Calculated properties

## orthorhombic B₄TiV₂ (150) surface (space group Immm)
r²SCAN results
specific surface energy: 3.6 J m⁻²

## tetragonal BeN₄Si₂Zn (102) surface (space group I-4)
r²SCAN results
specific surface energy: 2.5 J m⁻²

## cubic AlIr₂Sc (210) surface (space group Fm-3m)
GGA-PBEsol results
specific surface energy: 2.5 J m⁻²

## orthorhombic AlAs₄GaHgSi (210) surface (space group P222)
r²SCAN results
specific surface energy: 0.7 J m⁻²

## rhombohedral AgGeScSe₃ (01-15) surface (space group R3m)
r²SCAN results
specific surface energy: 0.4 J m⁻²

## cubic Ca₃PbTe₄ (310) surface (space group Pm-3m)
r²SCAN+rVV10 results
specific surface energy: 0.5 J m⁻²

## Ag3Cu3P2S8 (space group P1), (03-2) surface
r²SCAN results
remark: perhaps lowered by a distortion
specific surface energy: 0.2 J m⁻²

## cubic PoSn (311) surface (space group Fm-3m)
r²SCAN+rVV10 results
specific surface energy: 0.4 J m⁻²